Formula, Space group, Functional, Result
La5GaTe4, I4/m, r2SCAN+rVV10, elastic constant (C16) 22.5 GPa
Gd2Ti2O7, C2/m, r²SCAN, elastic constant (C46) 20.1 GPa